Simulation summary

1. diffusion of the Ti vacancy along the (113) twin boundary in C54 TiSi2, with a the shortest axis and c the longest: RPBE (remark: not checked against measurements) activation energy for migration along [1-10] 2.54 eV